Calculated properties

Compound	Symmetry	Case	Theory	Remark	Quadrupole coupling eQVzz/h of ¹⁷O [MHz]	Net spin on the atom (in its Voronoi cell) [electrons]
α-quartz silicon(IV) oxide	-	Si vacancy defect (VSi), charge -1, spin 1/2, about C1 symmetry, nucleus: O with 1 O at 1.44 Å and 1 Si at 1.64 Å, 2.62 Å from the atom with the most spin	r2SCAN on HSE06 geometries	this charge is never the stable one	-15.5	0.085
monoclinic hafnium(IV) oxide	P2_1/c	F–H defect pair (F(i)–H(i)), charge +1, spin 1/2, about C1 symmetry, nucleus: O with 1 F at 2.12 Å, 3 Hf at 2.17 to 2.22 Å and 1 O at 2.23 Å, with the most spin	r2SCAN on HSE06 geometries	-	-10.4	0.669